Computed values

Pbcn Hf0.5Zr0.5O2 (101) slab in vacuum (5 cation layers), clean slab, Hf and Zr on alternating planes, indexed to a 4.9 × 5.7 × 5.2 Å bulk cell | r²SCAN on r²SCAN+rVV10 geometries (remark: not checked against measurements) | energy of the uncleaved crystal above the bulk monoclinic phase (space group P21/c) 107.4 meV per cation
unsupported 8-cation-layer HfO2 (112) slab cleaved from the tetragonal P42/nmc phase, orientation given for a 3.6 × 3.6 × 5.2 Å bulk cell, uncapped film at its equilibrium in-plane lattice constants, areas referred to the as-cut film | r²SCAN on r²SCAN+rVV10 geometries (remark: not checked against measurements) | energy of the uncleaved crystal above the bulk monoclinic phase (space group P21/c) 147.5 meV per cation
isolated slab with 5 metal-atom layers built from bulk ferroelectric Pca21 ZrO2 in the (111) orientation, polar axis ∥ c, double-sided H2O adsorption at 6 per 46 Å² per face | LDA on r²SCAN+rVV10 geometries (remark: not checked against measurements) | energy of the uncleaved crystal above the bulk monoclinic phase (space group P21/c) 40.1 meV per cation